First-principles data

Task: estimate the rSCAN result for Ta2Mo4BC3 (Amm2) (remark: doubtful: it includes the strain energy of another functional's geometry).
Answer: ΔH_mix relative to TaMo2B2 (P4/mbm) and TaMo2C2 (P4/mbm) 27.43 meV/atom